Simulation summary

formula  space group  system  theory  remark  result
interstitial Co inside the layer in free-standing monolayer 1T-SnS2  -  -  dielectric-dependent range-separated hybrid r²SCAN  a further charge may be stable  most positive stable charge state 2 e; lower limit of the stable charge-state range -1 e
wurtzite indium nitride  -  P_In  r²SCAN with HSE06 band edges  a further charge may be stable; this method missed its lab check  highest stable charge state 2 e; lower limit of the stable charge states 0.00 e
rutile (titanium dioxide)  -  Y_Ti  DD-RSH-CAM  this method missed its lab check  highest stable charge state 1 e; lower limit of the stable charge states -1 e
α-gallium(III) oxide  R-3c  Bi_Ga  DD-RSH-CAM  a further charge may be stable  highest stable charge state 2 e; lower limit of the stable charge states 0.00 e